DFT results

Crystal	Symmetry	Method	Electronic DOS in a window of about ±0.2 eV centered on the Fermi energy [states/eV per atom]
ordered Hf0.5Ti0.5Si	Cmmm, #65	PW91	0.525
GeS	P63/mmc, #194	DFT (LDA)	0.141